Calculated properties

- orthorhombic Nb₁₂TaMo₃ (space group Amm2, orthorhombic): SG4 density of states within about 0.4 eV of the Fermi level 1.148 states/eV per atom, energy of mixing from Nb3Mo and Nb3Ta in the I4/mmm structure -0.674 meV/atom
- fergusonite lutetium niobate, La_{Lu} center, on 1 of 4 sublattice sites: DD-RSH-CAM computed widest gap near the Fermi level 6.494 eV, computed gap between filled and empty levels 6.494 eV
- tetragonal PrAgSb₂ (space group P4/nmm, tetragonal), (101) facet, thickness t = 4.0 Å: PBEsol (remark: doubtful) density of states within about 0.2 eV of the Fermi level 2.160 states/eV per atom
- YbPb (space group P4/mmm), (101) surface, 11.0 Å film: r²SCAN+D3(BJ) work function 3.76 eV